Simulation summary

We ran revPBE on a 2D sheet of MoSeTe (2L, θ = 180°, Te atop Se) and found that its calculated lowest direct band-gap energy E_dir is 0.686 eV. We ran r2SCAN+D4 on a 2D sheet of InGaS2 (bilayer, 0° twist, S at the hollow site) and found that its calculated lowest direct band-gap energy E_dir is 1.930 eV.